First-principles data

crystal, case, functional, remark, "base-10 logarithm of the per-site net rate in s⁻¹ at 150 °C, assuming no competing reactions", "base-10 logarithm of the per-site net rate in s⁻¹ at 250 °C, assuming no competing reactions", "base-10 logarithm of the per-site net rate in s⁻¹ at 350 °C, assuming no competing reactions"
amorphous SiO2 with 4.1 OH per nm², "reaction O-H* + Ru(EtCp)2 → O-Ru(EtCp)* + EtCpH (Ru(EtCp)2 = bis(ethylcyclopentadienyl)ruthenium) at a full inhibitor layer of bis(dimethylamino)dimethylsilane (bound by SiMe2(NMe2)2 + H* → SiC4H12N* + C2H7N; 2.1 per nm²), less one molecule per cell,, 1.45 nm² cell, gas at 10 Pa", transition-state theory on HSE06-D3(BJ)//r2SCAN+rVV10, not checked against measurements; one patch of a glass that a learned potential made; the reference layer relaxed to a lower form; the slab has a lower form; with estimated vibrations, -23.4, -18.7, -15.7